DFT results

According to HSE, Cu2MgP2O8 [P1, no. 1] has a calculated smallest direct band-gap energy Eg,dir of 3.98 eV. According to r2SCAN + spin-orbit coupling, MnLi2OF3 [P41, no. 76] has a magneto-crystalline anisotropy energy density K_MCA of -0.48 MJ/m³, a magnetocrystalline anisotropy (MCA) of -0.22 meV per magnetic atom and a spin-only magnetisation of 0.65 T. According to r²SCAN, PtMgTeO6 [P42nm, no. 102] has a VB1–VB2 splitting of 0.00 eV. At the r²SCAN level, CuCaSr [Cmcm, no. 63] shows an atomic volume of 33.9 Å³ per atom. According to r²SCAN, Li4GeRuO6 [C2, no. 5] has an average Bader volume per Li atom of 2.9 Å3, an average Bader volume per Ge atom of 6.1 Å3, an average Bader volume per Ru atom of 10.6 Å3 and an average Bader volume per O atom of 12.9 Å3. At the r2SCAN+rVV10 level, C2H7CeO8S [P-1, no. 2] shows a Vzz at the S nucleus of -0.99 ×10²¹ V/m², an electric field gradient asymmetry η at the sulfur nucleus of 0.87, an absolute value of eQV_zz/h at the sulfur nucleus of 1.66 MHz and a position of the highest-frequency peak in the sulfur NQR spectrum of 0.929 MHz. According to r²SCAN, WTiPbO6 [P-31c, no. 163] has a 6s orbital population per Pb atom (occupied states) of 1.9, an occupied Pb 6s band center relative to the valence band maximum of -5.82 eV, a 6p orbital population per Pb atom (occupied states) of 0.7, an occupied Pb 6p band center relative to the valence band maximum of -4.22 eV, a 3d orbital population per Ti atom (occupied states) of 1.9 and an occupied Ti 3d band center relative to the valence band maximum of -4.32 eV. According to r²SCAN, Sc3Ge2S [Immm, no. 71] has a lightness in the CIE L*a*b* color space of 70, a redness (a*) of 1, a b* coordinate in CIELAB colour space of -1 and a CIELAB chroma C* of 1. According to r²SCAN, MgSc4Y5 [P2/m, no. 10] has a relative change in magnetic moment per unit volumetric strain, (dM/M)/(dV/V) of 0.56 and a B of 45.6 GPa. According to r²SCAN, Mn10Ge3Si3 [P-62m, no. 189] has a bulk elastic modulus of 130 GPa. According to HSE, Li2NiPO4F [Pnma, no. 62] has a calculated smallest direct band-gap energy Eg,dir of 5.47 eV. According to r2SCAN+rVV10, SbSe2 [Cmcm, no. 63] has an atomic volume of 25.8 Å³ per atom. At the r²SCAN level, GaCu2Sc2 [P4/mbm, no. 127] shows a ΔHf of -0.40 eV/atom. According to r2SCAN+U, Fe2ScF9 [P-3m1] has an in-plane (ab) electron effective mass of 22 m_e. According to r²SCAN, Al2Cu2Ca [I4/mmm, no. 139] has an unscreened Drude ħω_p of 6.62 eV, a minimum unscreened ħω_p over polarizations of 6.47 eV, a ħω of the lowest plasmon of 12.62 eV, a −ε1/ε2 at 633 nm of 1.3, a solar absorptivity of the opaque material of 25 % and a light transmittance τv of a 10 nm layer of 40 %. At the r2SCAN+U level, FeP4O11 [P21/c, no. 14] shows a m*_DOS (electrons) of 0.63 m_e, a NC (300 K) of 1.3e+19 per cm³, an energy offset of the next same-spin conduction band of 0.10 eV, a mh* (DOS) of 14 m_e, an effective density of states at the valence band edge at 300 K of 1.3e+21 per cm³ and a spacing between the uppermost valence band and the next one of like spin of 0.01 eV. According to r²SCAN, ThCu2Na2Se4 [C2/m, no. 12] has an occupied Se 4p band center relative to the valence band maximum of -3.11 eV. According to r²SCAN, AuNiNb [C2/m, no. 12] has an intensity reflection coefficient at 450 nm of 55 %, an intensity reflection coefficient at 550 nm of 55 %, an intensity reflection coefficient at 633 nm of 56 % and an intensity reflection coefficient at 650 nm of 56 %. At the HSE level, CsGaS2O8 [P-3, no. 147] shows a calculated smallest direct band-gap energy Eg,dir of 7.17 eV and a bandgap calculated with spin–orbit coupling (SOC) of 7.02 eV. At the r²SCAN level, AlRh4La2Ge3 [P-4m2, no. 115] shows a lightness in the CIE L*a*b* color space of 75, a redness (a*) of -1, a b* coordinate in CIELAB colour space of 1 and a CIELAB chroma C* of 1. According to r2SCAN+rVV10, SnZnSbP [Cc, no. 9] has an elastic tensor component C44 of 45.3 GPa, an elastic tensor component C55 of 45.4 GPa, an elastic tensor component C66 of 23.3 GPa, an elastic tensor component C15 of 0.2 GPa, an elastic tensor component C25 of 0.0 GPa and an elastic tensor component C35 of 0.0 GPa. According to HSE, HoAgKCl5 [C2/c, no. 15] (remark: 4f levels left out) has a calculated smallest direct band-gap energy Eg,dir of 5.03 eV. According to r²SCAN, Bi2RbF8 [C2/m, no. 12] has an average QTAIM charge of Rb of 0.92 e, an average QTAIM charge of Bi of 2.43 e and an average QTAIM charge of F of -0.72 e. At the r2SCAN+rVV10 level, PaBi3Na3Se8 [R-3m, no. 166] shows an average Bader volume per Na atom of 9.8 Å3, an average Bader volume per Bi atom of 23.4 Å3, an average Bader volume per Pa atom of 21.4 Å3 and an average Bader volume per Se atom of 37.3 Å3.